Calculated properties

DFT (LDA) run on HCl3 [P21/m] finished: theoretical band-gap energy = 1.43 eV
DFT (r2SCAN) run on ZnH12TeO9 [R3], at 3 GPa finished: volume per atom = 8.2 Å^3/atom
HSE06+D3(BJ) run on NdSe3 [Cmcm], lattice parameters set to NdTe3 values finished: maximum spin magnetic moment on a single atom = 2.855 Bohr magnetons
MACE-MPA-0 (machine-learned potential) run on Nb3Ir2PdZnIn2 [Amm2] finished: lowest zone-centre optic mode frequency (negative when imaginary) = 55.00 cm⁻¹